{"compound": "intermetallic WMoCu5Ir", "space_group": "Amm2", "method": "SCAN", "remark": "doubtful: it includes the strain energy of another functional's geometry", "formation energy per atom [eV atom⁻¹]": 0.23}
{"compound": "Sn2ZrS5Se", "space_group": "P3m1", "method": "PBE+D3(BJ)", "formation energy per atom [eV atom⁻¹]": -0.90}